Computed values

LaAl₃Te₆ (space group C2/c, no. 15)
functional: r2SCAN+rVV10
enthalpy of formation: -0.9 eV/atom

Ni2Sc2Te5 (space group C2/m)
functional: r2SCAN+rVV10
enthalpy of formation: -0.8 eV/atom

GeTaO₄ (space group P2₁/m, no. 11)
functional: DFT-r2SCAN
enthalpy of formation: -2.4 eV/atom

Fe2Ga2VO8 (space group P21/m)
functional: r2SCAN+U
enthalpy of formation: -2.0 eV/atom

Au₂SnMoS₆ (space group P1, no. 1)
functional: r2SCAN+rVV10
enthalpy of formation: -0.4 eV/atom

Ti₅Co₂ZnC₅ (space group P4/mmm, no. 123)
functional: DFT-r2SCAN
enthalpy of formation: -0.7 eV/atom

Mg₅SiP₂ (space group C2/c, no. 15)
functional: r2SCAN+rVV10
enthalpy of formation: -0.6 eV/atom

NiFeAl2S5 (space group C2)
functional: r2SCAN+rVV10
enthalpy of formation: -0.9 eV/atom

NiAu₂ZrO₄ (space group Pm, no. 6)
functional: r2SCAN+U
enthalpy of formation: -1.7 eV/atom

Zr₂OSe₃ (space group C2/m, no. 12)
functional: r2SCAN+rVV10
enthalpy of formation: -2.0 eV/atom

SrC₂ (space group C2/m, no. 12)
functional: DFT-r2SCAN
enthalpy of formation: -0.1 eV/atom
experimental value: SrC2 (I4/mmm): formation enthalpy = -18 kcal/mol (298 K)

LaYNiS5 (space group P-1)
functional: r2SCAN+rVV10
enthalpy of formation: -1.6 eV/atom

NaInS₂ (space group R-3m, no. 166)
functional: DFT-HSE06
enthalpy of formation: -1.0 eV/atom

AuAlSi₂ (space group C2/m, no. 12)
functional: DFT-r2SCAN
enthalpy of formation: -0.2 eV/atom

HfRuTe₄ (space group P2₁/m, no. 11)
functional: r2SCAN+rVV10
enthalpy of formation: -0.6 eV/atom

Mn2Cu3Al (space group R-3m)
functional: DFT-r2SCAN
enthalpy of formation: -0.2 eV/atom

MnNb₂MoN₂ (space group P4mm, no. 99)
functional: DFT-r2SCAN
enthalpy of formation: -0.8 eV/atom

VRhGa2 (space group P21)
functional: DFT-r2SCAN
enthalpy of formation: -0.4 eV/atom

Ca₃P₂ (space group P-3m1, no. 164)
functional: DFT-r2SCAN
enthalpy of formation: -1.3 eV/atom
experimental value: Ca3P2 (phase not stated): formation enthalpy = -506.3 kJ/mol (298 K)

CaMgMo₂N₄ (space group P-3m1, no. 164)
functional: DFT-r2SCAN
enthalpy of formation: -1.1 eV/atom

Mg5CdO6 (space group C2/m)
functional: DFT-r2SCAN
enthalpy of formation: -2.6 eV/atom

PbBiIrSe₄Br (space group C2/m, no. 12), non-spin-polarized
functional: r2SCAN+rVV10
enthalpy of formation: -0.3 eV/atom

Ti₂InN MAX phase
functional: DFT-HSE06
enthalpy of formation: -1.1 eV/atom

MgSc₂TaS₆ (space group C2/m, no. 12)
functional: r2SCAN+rVV10
enthalpy of formation: -1.8 eV/atom